First-principles data

Within r2SCAN, SnSi5C6 in R3 (-3% uniaxial strain along [0001]) is found to have a lattice constant a of 5.484 Å, a lattice constant c of 15.07 Å, a density of 4.205 g/cm³, a mean distance to the nearest neighbour of 1.885 Å, a shortest distance from Si to its first shell of neighbours of 1.851 Å and a longest distance from Si to its first shell of neighbours of 1.955 Å. Ni5SnAs2 in Immm was studied in r2SCAN, where its lattice constant a equals 3.702 Å, its lattice constant b equals 5.187 Å, its lattice constant c equals 11.18 Å, its density equals 8.699 g/cm³ and its mean distance to the nearest neighbour equals 2.357 Å. Within HSE06, MgSc2SnN4 in Pmm2 is found to have a lattice constant a of 3.633 Å, a lattice constant b of 4.508 Å, a lattice constant c of 6.450 Å, a density of 4.542 g/cm³ and a mean distance to the nearest neighbour of 2.077 Å. La2Ir5PtCd in Cm (5 GPa) was studied in r2SCAN, where its lattice constant a equals 9.699 Å, its lattice constant b equals 5.577 Å, its lattice constant c equals 6.290 Å, its density equals 15.10 g/cm³, its mean distance to the nearest neighbour equals 2.686 Å and its shortest distance from La to its first shell of neighbours equals 2.976 Å. Within r2SCAN, Sr2Au3AlGe4 in P-4m2 is found to have a lattice constant a of 4.363 Å, a lattice constant c of 11.14 Å, a density of 8.485 g/cm³, a mean distance to the nearest neighbour of 2.746 Å, a shortest distance from Al to its first shell of neighbours of 2.657 Å and a longest distance from Al to its first shell of neighbours of 2.657 Å. BeCu2PbSe4 in Fmm2 was studied in r2SCAN, where its lattice constant a equals 8.021 Å, its lattice constant b equals 8.022 Å, its lattice constant c equals 11.09 Å, its density equals 6.137 g/cm³ and its mean distance to the nearest neighbour equals 2.349 Å. In2AlP2As in P3m1 (+1.6% biaxial strain in the (0001) plane) was studied in HSE06, where its lattice constant a equals 4.177 Å, its lattice constant c equals 20.06 Å, its density equals 4.310 g/cm³, its mean distance to the nearest neighbour equals 2.499 Å, its shortest distance from P to its first shell of neighbours equals 2.359 Å and its longest distance from P to its first shell of neighbours equals 2.568 Å. Within r2SCAN, Sc5Co in C2/m (-0.5% biaxial strain in the (001) plane) is found to have a lattice constant a of 11.03 Å, a lattice constant b of 3.261 Å, a lattice constant c of 7.721 Å, a density of 3.656 g/cm³, a mean distance to the nearest neighbour of 2.764 Å and a shortest distance from Co to its first shell of neighbours of 2.604 Å. Within r2SCAN, Y2Zr2Rh3 in R-3m is found to have a lattice constant a of 4.597 Å, a lattice constant c of 24.49 Å, a density of 7.438 g/cm³, a mean distance to the nearest neighbour of 2.823 Å, a shortest distance from Rh to its first shell of neighbours of 2.765 Å and a longest distance from Rh to its first shell of neighbours of 3.357 Å. Within r2SCAN, Rh2Ag3 in R-3m (4 GPa) is found to have a lattice constant a of 2.771 Å, a lattice constant c of 34.66 Å, a density of 11.44 g/cm³, a mean distance to the nearest neighbour of 2.707 Å and a mean distance from the Ag site to its 12 nearest neighbours of 2.822 Å. Within PBEsol, La2Ni2Ag in Cmmm is found to have a lattice constant a of 3.954 Å, a lattice constant b of 13.89 Å, a lattice constant c of 3.818 Å, a density of 7.964 g/cm³ and a mean distance to the nearest neighbour of 2.687 Å. Within PBEsol, NiCuSn2 in P21/m is found to have a lattice constant a of 5.071 Å, a lattice constant b of 3.987 Å, a lattice constant c of 7.091 Å, a density of 8.903 g/cm³, a mean distance to the nearest neighbour of 2.573 Å and a β of the conventional cell of 110.6 °.